{"compound": "low-density a-InGaZnO₄ model with ρ = 4.75 g·cm⁻³", "system": "O atom (neighbours Ga at 1.85 Å (which has 4 O), Zn at 2.01 Å (3 O), In at 2.06 Å (4 O)), pristine, quenched model 2, 1 eV broadening, energies calibrated against the measured ZnO peak", "method": "r²SCAN with a full core hole", "remark": "not checked against measurements; a learned potential made the glass", "peak cross-section of the O K-edge absorption (1st of 2 peaks) [Mb]": 0.74, "peak cross-section of the O K-edge absorption (2nd of 2 peaks) [Mb]": 1.04}